First-principles data

Within r²SCAN, Sc2Pt4ZnSi3 [P-4m2] is found to have a Si 3p electron count per atom (filled states) of 3.1 and an occupied Si 3p band center relative to the Fermi level of -4.43 eV.

the Fe-Ni-Pd-Pt compound FeNi2PdPt [P2_1/m, no. 11] was studied in r²SCAN, where its Pt 5d electron count per atom (filled states) equals 9.1 and its occupied Pt 5d band center relative to the Fermi level equals -3.58 eV.

CaY2Se2S2 [P2/m, no. 10] was studied in r2SCAN+rVV10, where its Y 4d electron count per atom (filled states) equals 1.8, its Se 4p electron count per atom (filled states) equals 4.9, its normalized first moment of the occupied Se 4p projected density of states about the VBM equals -1.87 eV, its S 3p electron count per atom (filled states) equals 4.9 and its normalized first moment of the occupied S 3p projected density of states about the VBM equals -1.63 eV.

the Ba-Pd-Zn-Ga compound Ba2Pd3ZnGa4 [P-4m2, no. 115] was studied in r²SCAN, where its Ga 4s electron count per atom (filled states) equals 1.4, its occupied Ga 4s band center relative to the Fermi level equals -6.13 eV, its Ga 4p electron count per atom (filled states) equals 2.4 and its occupied Ga 4p band center relative to the Fermi level equals -2.49 eV.